## amorphous Si2N2O, reaction Si-O + H2O → Si-OH + H-O of one molecule with one Si-O bond, at one 1.67 Å bond picked for a low product, with the attacked Si bonded to 2 O and 2 N, and the leaving O to 2 Si at an angle of 89° to the bond, with the molecule beside it, before it reacts
r2SCAN+rVV10 results
remark: a learned potential made the glass
leaving-group distance d(Si–O_lg) at the attacked Si: 1.68 Å
interatomic distance from the attacked Si center to the O of the reacting molecule: 1.94 Å
distance d(O–H) between the molecule's O and the H being transferred: 0.98 Å
O···H distance (leaving atom to transferred atom): 2.57 Å

## reaction of SiCl4 with SiHCl3 to form Si2Cl6 and HCl in the gas phase
transition-state theory with Eckart tunneling on CCSD(T)//ωB97X-D3(BJ) results
remark: not checked against measurements
log₁₀[k∞(100 °C)/(cm³ molec⁻¹ s⁻¹)]: -57.0
log₁₀[k∞(200 °C)/(cm³ molec⁻¹ s⁻¹)]: -48.1
log₁₀[k∞(300 °C)/(cm³ molec⁻¹ s⁻¹)]: -42.2
log₁₀[k∞(400 °C)/(cm³ molec⁻¹ s⁻¹)]: -38.0

## H-phase Ti2AlN, no grain boundaries, completely diffuse surface scattering, orientation average
PBEsol + a Boltzmann size-effect model results
remark: not checked against measurements; its bulk resistivity comes from a calculation that missed its lab check
thin-film resistivity at 295 K and 5 nm thickness: 32.2 uOhm cm
thin-film resistivity at 295 K and 10 nm thickness: 25.1 uOhm cm
thin-film resistivity at 295 K and 20 nm thickness: 21.4 uOhm cm
thin-film resistivity at 295 K and 50 nm thickness: 19.2 uOhm cm

## amorphous Al2O3 film between (0001)-oriented ruthenium electrodes, O atom (bonded to 3 Al at 1.74 to 1.85 Å; 3.5 Å into the amorphous Al2O3 from the electrode's outer plane) in a stack
DFT (r2SCAN) results
remark: one small model of the interface; the stack has a lower, rebuilt form
ground-state Bader charge of O: -1.74 e
screening charge (electrons gained) on the core-hole atom in bands within roughly 1 eV of EF: -0.01

## gaseous SnH2(iPr)⁺, singlet, cation of: dihydrido(isopropyl)tin
ωB97X-D3(BJ) results
Sn–H distance (center to ligand): 1.694 Å
Sn–C distance (center to ligand): 2.118 Å
smallest C–Sn–H bond angle: 121 deg
maximum C-Sn-H angle: 124 deg
H–Sn–H angle: 115 deg

## α-cristobalite SiO2(101) surface with a single-silanol density of 4.9 nm⁻², reaction O-Sn(NMe2)3* + NH2 → O-Sn(NMe2)2(NMeCH2)* + NH3 (hydrogen abstraction by a radical; following O-H* + Sn(NMe2)4 → O-Sn(NMe2)3* + HNMe2; the grafted Sn is bonded to one O of the surface), cell cross-section 1.63 nm² parallel to the surface
r2SCAN+rVV10 results
remark: not checked against measurements
reactant adsorption energy (negative if bound): -0.16 eV
reaction energy from separated reactants to separated products: -0.82 eV
energy change from separated reactants to products still adsorbed on the surface: -1.41 eV
product desorption energy: 0.60 eV

## gaseous SiH(CF3), name: hydrido(trifluoromethyl)silicon
B2GP-PLYP-D3(BJ)//ωB97X-D3(BJ) results
remark: not checked against measurements
vertical ionisation energy (VIE): 10.00 eV
IP_ad: 9.45 eV
vertical electron affinity: 1.60 eV
VDE of the anion: 1.81 eV

## reaction cyclo[C(CHC)CHCHCHCH]* → CHCHCHC(CH)CHC* on Rh(111) precovered with 4.0 CO per nm², 1.01 nm² of surface per periodic cell
harmonic transition-state theory on rev-vdW-DF2 results
remark: this method missed its lab check on clean surfaces' barriers
log10(kf/s⁻¹) at 200 °C: 1.2
log10(kf/s⁻¹) at 300 °C: 3.3
log10(kf/s⁻¹) at 400 °C: 4.7
log10(k_rev/s⁻¹) at 300 °C: 8.8